Computed values

When solid Zr(C14H24N)(C7H7) (C14H24N has SMILES Cc1c(C(C)(C)C)[n-]c(C(C)(C)C)c1C, C7H7 has SMILES C1=CC=C[CH-]C=C1) (molecular crystal, space group P212121, 4 formula units per primitive cell) is calculated with rev-vdW-DF2, the density is 1.376 g/cm³, the shortest lattice constant is 9.533 Å, the middle lattice constant is 13.813 Å and the longest lattice constant is 14.251 Å.
When oxygen vacancy (V_O) in amorphous indium gallium zinc oxide with In:Ga:Zn = 1:3:2 (Fermi level at the conduction band minimum, against ½O2) is calculated with HISS (remark: a learned potential made the glass; not checked against measurements), the standard deviation over samples of the formation energy at the most stable site (charge +2) is 0.29 eV and the standard deviation over samples of the formation energy at the most stable site (charge 0) is 0.28 eV.
When CHCHCHC(ads) → CCHCHC(ads) + H(ads) on IrAl(110) is calculated with non-spin-polarized r2SCAN+rVV10//rev-vdW-DF2 (remark: the same calculation in rev-vdW-DF2 missed its lab check; these minima needn't be the lowest), the forward barrier from the local minimum just before the transition state is 0.276 eV and the reverse barrier from the local minimum just after the transition state is 0.462 eV.
When a Zn atom (bonded to 4 O; 2.81 Å from the defect) at an O vacancy holding one H (charge +1; as H on metal; the missing O was bonded to 1 Ga and 2 Zn; nearest metals Ga at 1.9 Å, Zn at 2.0 Å, Zn at 2.6 Å, Zn at 2.8 Å and Zn at 2.9 Å) in amorphous gallium-zinc oxide (1:5 Ga:Zn) is calculated with LAK on r2SCAN geometries (remark: such values missed their lab check; a learned potential made the glass; includes a lasting rearrangement of the glass), the quadrupole coupling C_Q of ⁶⁷Zn is 13.5 MHz.
We ran detailed balance with unit sticking on optB88-vdW//rev-vdW-DF2 on CuI on Cu(111) (remark: the same calculation in rev-vdW-DF2 missed its lab check on binding energies) and found that its log10 of the desorption rate constant in s⁻¹ (200 °C) is -11.3, its log10 of the desorption rate constant in s⁻¹ (300 °C) is -6.6 and its log10 of the desorption rate constant in s⁻¹ (400 °C) is -3.3.
We ran r²SCAN on a near-interface Si dangling-bond defect (two Ge neighbors, one Si neighbor) in HfO2/SiO2/strained Si0.75Ge0.25(001) (lattice-matched in plane to Si) (0.6 Å into the Si0.75Ge0.25 from interface 4, the lower (001) face of Si0.75Ge0.25 against SiO2) (remark: one site in one model; the same calculation in HSE06 failed its lab check on Si and SiC) and found that its transition level above valence band of Si0.75Ge0.25 (0/-1) is 0.28 eV.
We ran r²SCAN on the O interstitial complexed with a C self-interstitial in 4H-silicon carbide (4H polytype, charge +1, Cs symmetry, local vibrational mode: the 4th highest of 4, in a phonon gap) (remark: its lab check passed, but had no case like this) and found that its isotope shift of the harmonic wavenumber (¹⁸O in place of ¹⁶O at the defect's O) is -9.7 cm-1 and its isotope shift of the harmonic wavenumber (³⁰Si in place of ²⁸Si at a Si 1.72 Å from the defect's C) is -4.5 cm-1.
We ran r2SCAN+rVV10 on HfO2:Ce (Pca2₁, Ce on 6.25% of cation sites) ((111) film at -2% biaxial strain, one quasi-random Hf30Ce2O64 cell, single domain, axis 1 the long one and 3 along the polarization as counted from fluorite) (remark: not checked against measurements) and found that its elastic constant C44 is 98 GPa, its elastic constant C55 is 102 GPa and its elastic constant C66 is 142 GPa.
We ran PW6B95-D3(BJ)//ωB97X-D3(BJ) on the gas-phase addition Ta((CH3)3CN)(N(CH3)2)3 + BH3 → TaH(BH2NC(CH3)3)(N(CH3)2)3 (remark: not checked against measurements) and found that its reaction enthalpy at 298 K is -135.6 kJ/mol.
We ran r²SCAN on Si incorporated on the Al sublattice complexed with C incorporated on the Al sublattice in alpha-alumina (charge 0, C3 symmetry, atom: the defect's Si, with 6 O as neighbours) and found that its on-site force constant (stiffest axis, with all other atoms held) is 29.5 eV/Å², its on-site force constant (middle axis, with all other atoms held) is 29.4 eV/Å² and its on-site force constant (softest axis, with all other atoms held) is 23.0 eV/Å².
When [MnO4]²⁻(aq) (tetrahedral, doublet) is calculated with B3LYP-D4/C-PCM with no outer waters, the highest harmonic wavenumber is 869 cm-1.
We ran LAK on r2SCAN geometries on an In atom (bonded to 5 O; to 6 O without the defect; 2.06 Å from the defect) at an O vacancy (charge 0; the missing O was bonded to 2 In and 2 Zn; nearest metals In at 2.1 Å, Zn at 2.1 Å, Zn at 2.6 Å, In at 3.2 Å and In at 3.5 Å) in amorphous In-Ga-Zn oxide (In:Ga:Zn = 4:2:3) (remark: such values missed their lab check, which had only other elements; a learned potential made the glass; it may ionize in a larger cell; includes a lasting rearrangement of the glass) and found that its quadrupole coupling C_Q of ¹¹⁵In is 338 MHz.
We ran rev-vdW-DF2 on the surface step C2H5* + O* → CH3CH* + OH* on the (321) face of molybdenum (remark: not checked against measurements) and found that its reaction energy (each species adsorbed separately) is 0.72 eV.
When Zn solute atom at an B lattice site, coherent TB on (111), in BN (boron nitride) (F-43m, #216) (a rotation twin, charge -1) is calculated with PBEsol on r2SCAN geometries (remark: not checked against measurements), the segregation energy (on the site nearest the fault plane, negative if bound, from the side of the polar fault on which the guest's energy is lower) is -0.142 eV.
When the aqueous cleavage of the Si-O bond of SiF3-OSi(OSiH3)3 (a cluster model of SiO2) by H3PO4 (3 further explicit waters, etchant at 1 mol/L, associative path) is calculated with ωB97M-V/SMD//B3LYP-D4 (remark: this method missed its lab check), the gas-phase electronic part of the Gibbs energy barrier at 25 °C is -109.6 kJ/mol, the continuum solvation part of the Gibbs energy barrier at 25 °C is 82.3 kJ/mol, the zero-point part of the Gibbs energy barrier at 25 °C is 8.6 kJ/mol, the thermal enthalpy part of the Gibbs energy barrier at 25 °C is -3.4 kJ/mol and the entropic (-TΔS) part of the Gibbs energy barrier at 25 °C is 68.9 kJ/mol.
When an O atom (bonded to 2 In and 2 Zn; 2.59 Å from the defect) at an O vacancy holding two H (charge 0; as two H on metals; the missing O was bonded to 3 In and 1 Zn; nearest metals In at 1.8 Å, Zn at 2.0 Å, In at 2.2 Å, In at 2.6 Å and Ga at 3.5 Å) in non-crystalline InGaZnO4 is calculated with HSE06 on r2SCAN geometries (remark: such values missed their lab check; a learned potential made the glass; includes a lasting rearrangement of the glass), the quadrupole coupling C_Q of ¹⁷O is 1.87 MHz.
When an F atom (bonded to Si of the surface; one of 2 alike) of reacted F2 (split into 2 × F (on Si)) on Si(100)-(2×1), with one F on each dimer atom (coverage 0.85 per nm²) is calculated with PBEsol ΔSCF on r2SCAN+rVV10 geometries (remark: not checked against measurements; other products may be lower), the core-level F 1s binding-energy shift (relative to F bonded to F in gaseous F2) is -4.85 eV.
We ran RPBE + harmonic transition-state theory on rescaled rev-vdW-DF2 geometries and vibrations on near-surface outward diffusion of atomic N in the Si-terminated ZrSi2(021) slab (axes c < a < b, 1.6 N atoms/nm², from its most stable site up to 2.58 Å deep to that on the surface) (remark: not checked against measurements; a host atom moved far off its site) and found that its log10 of the rate constant in s⁻¹ (200 °C) is 10.1, its log10 of the rate constant in s⁻¹ (300 °C) is 10.6 and its log10 of the rate constant in s⁻¹ (400 °C) is 10.9.
When Cl⁻ formation from gaseous HfH3Cl by electron-induced ion-pair dissociation, leaving HfH3⁺ is calculated with ωB97M-V//ωB97X-D3(BJ) (remark: not checked against measurements), the thermochemical threshold energy at 0 K is 9.34 eV.
We ran optB86b-vdW on r2SCAN geometries on vacancy-mediated migration of Cu in NiAl (nickel monoaluminide) (Pm-3m, #221) (on Al's site, paired with a vacancy of Al, rich limits set by the pure elements or spontaneous vacancies, ignoring other compounds) (remark: the same calculation in r2SCAN missed its lab check; diffusion in real samples may be far faster) and found that its activation energy of diffusion with equilibrium vacancies (Ni-rich) is 2.97 eV and its activation energy of diffusion with equilibrium vacancies (Al-rich) is 4.03 eV.
When Mo incorporated on the Al sublattice in ordered Ga0.25Al0.75P (P-43m, #215) (an ordered alloy) is calculated with r²SCAN, the Bader charge of the Mo atom (defect charge +1) is 1.09 e and the Bader charge of the Mo atom (defect charge -1) is 0.80 e.
When Pt(MeCp)Me3 adsorbed on bare Ge(100), with buckled dimers (p(2×2)) (coverage 0.78 per nm², intact) is calculated with r2SCAN+rVV10 (remark: partly dissociated, with a bond stretched by over 18%; at best metastable, as a reacted form is lower in r2SCAN+rVV10), the deformation energy of the surface is 1.13 eV, the deformation energy of the adsorbate is 3.20 eV, the interaction energy of the deformed adsorbate and surface is -6.01 eV and the nonlocal dispersion term of the adsorption energy is -0.68 eV.
We ran PW6B95-D3(BJ)//ωB97X-D3(BJ) on the reactant complex of the gas-phase ligand exchange Ir(MeCp)(cod) + AlH3 → IrH(cod) + AlH2(MeCp) (singlet; cod: 1,5-cyclooctadiene) (remark: not checked against measurements) and found that its enthalpy at 298 K relative to the separated reactants is -77.3 kJ/mol.
We ran optB88-vdW//rev-vdW-DF2 on Ni(PF3)4(g) + 2 SiH3N(CH3)2(g) → NiSi2(s) + 4 PF3(g) + 2 CH3NCH2(g) + 4 H2(g) (remark: this method missed its lab check, putting depositions too far uphill) and found that its electronic reaction energy is 3.72 eV, its reaction free energy with each gas at 1 bar (200 °C) is -1.52 eV, its reaction free energy with each gas at 1 bar (300 °C) is -2.46 eV and its reaction free energy with each gas at 1 bar (400 °C) is -3.40 eV.
When gas-phase ion-pair production with cation rearrangement (e⁻ + RuH2(PF3)3 → RuH2(PF3)2⁺ + PF3⁻ + e⁻) is calculated with r2SCAN-D4//ωB97X-D3(BJ) (remark: not checked against measurements), the thermochemical threshold energy at 0 K is 10.38 eV.
We ran r2SCAN+rVV10 on the reaction MoO2Cl2 → MoO2Cl2* (between the inhibitors) at a full inhibitor layer of 1-hexyne (bound by BuCCH → C6H9* + ½ H2; 5.6 per nm²), less one molecule per cell, on bare TiN(100) (1.78 nm² cell) (remark: not checked against measurements) and found that its reaction energy (from the separated reactants to the adsorbed products) is -4.70 eV.
We ran r2SCAN+rVV10//rev-vdW-DF2 on HBr adsorbed on Al/Sc-terminated Al3Sc(111) (remark: the same calculation in rev-vdW-DF2 missed its lab check on binding energies; some starts fell apart, so it may be short-lived) and found that its harmonic free energy of adsorption at 10 Pa (200 °C) is 0.58 eV, its harmonic free energy of adsorption at 10 Pa (300 °C) is 0.78 eV and its harmonic free energy of adsorption at 10 Pa (400 °C) is 0.98 eV.
When the 11 O atoms (those within 4 Å of the defect) at an O vacancy (charge 0; the missing O was bonded to 2 Ga and 1 Zn; nearest metals Ga at 1.4 Å, Ga at 1.5 Å, Zn at 2.1 Å, Ga at 2.8 Å and Ga at 3.7 Å) in amorphous indium gallium zinc oxide with an atomic ratio of In:Ga:Zn = 2:1:1 is calculated with r²SCAN (remark: not checked against measurements; a learned potential made the glass), the mean initial-state O 1s binding-energy shift (relative to the same atoms without the defect) is 0.00 eV.
When IrO2Br⁺ → IrO2⁺ + Br (gas phase) is calculated with ωB97M-V//ωB97X-D3(BJ) (remark: not checked against measurements), the dissociation energy at 0 K is 3.16 eV.
When a single V atom on free-standing graphene with a divacancy whose rim is decorated with one H on each of its 4 atoms is calculated with rev-vdW-DF2 on r2SCAN+rVV10 geometries (remark: not checked against measurements; assumes that the spin changes freely; leaving the opening costs more), the barrier to pass through the sheet from where it lands is 0.86 eV.
We ran TASK on an interface-adjacent H interstitial at the coherent Al0.25Ga0.75N/GaN(0001) heterointerface (2.5 Å into the Al0.25Ga0.75N from interface 1, the Ga face, (0001), of GaN against Al0.25Ga0.75N, bonded to 1 Ga + 1 N at charge +1, bonded to 1 Al + 2 Ga at charge -1) (remark: one site in one model; shallow levels aren't counted; its depth differs with its charge) and found that its stable charge with the Fermi level at the VBM of GaN is 1 e and its stable charge with the Fermi level at the CBM of GaN is -1 e.
We ran transition-state theory on optB88-vdW//r2SCAN+rVV10 on the reaction Ru(tmm)(CO)3 → Ru(tmm)(CO)2* + CO* (Ru(tmm)(CO)3 = tricarbonyl(trimethylenemethane)ruthenium) at a full inhibitor layer of acetylacetone (enol) (bound by Hacac → C5H7O2* + ½ H2; 2.5 per nm²) on Ru(0001) (clean surface) (1.57 nm² cell, gas at 10 Pa) (remark: not checked against measurements; from a constrained structure, not a true saddle; the inhibitors move aside, over an unknown barrier; the top may be a constrained point on the way into the layer; with estimated vibrations) and found that its log10 of the net rate per site in s⁻¹, ignoring competing reactions (150 °C) is -5.0, its log10 of the net rate per site in s⁻¹, ignoring competing reactions (250 °C) is -4.2 and its log10 of the net rate per site in s⁻¹, ignoring competing reactions (350 °C) is -3.7.